methylated amorphous SiO2 as a model for SiOCH, with 2.8 Si–CH3 nm⁻² and 1.4 OH nm⁻², reaction O-[C4H12NSi]* + RuCp2 → O-Ru(C5H5)* + [C4H12NSi]C5H5 (RuCp2 = bis(cyclopentadienyl)ruthenium) at a full inhibitor layer of bis(dimethylamino)dimethylsilane (bound by SiMe2(NMe2)2 + H* → SiC4H12N* + C2H7N; 0.7 per nm²), 1.45 nm² cell
functional: optB88-vdW//r2SCAN+rVV10
remark: not checked against measurements; a higher saddle may lie on the way; one patch of a glass that a learned potential made; the slab may have a lower form
transition-state energy (relative to the separated reactants): 2.72 eV
activation barrier (from the adsorbed state): 3.53 eV

a-Si3N4 with 4.3 NH2/nm² and 4.3 NH/nm², reaction N-H* + Hf(NMe2)4 → N-Hf(NMe2)3* + HNMe2 (Hf(NMe2)4 = tetrakis(dimethylamido)hafnium) at a full inhibitor layer of acetylacetone (enol) (bound by Hacac + NH2* → C5H7O2* + NH3; 3.4 per nm²), 1.16 nm² cell
functional: optB88-vdW//r2SCAN+rVV10
remark: not checked against measurements; from a constrained structure, not a true saddle; its edge-sharing tetrahedra may be unusually reactive; one patch of a glass that a learned potential made; the slab has a lower form
transition-state energy (relative to the separated reactants): 4.78 eV
activation barrier (from the adsorbed state): 5.95 eV
shift of the transition-state energy by the inhibitor (inhibited less uninhibited surface, each at its best site): 5.72 eV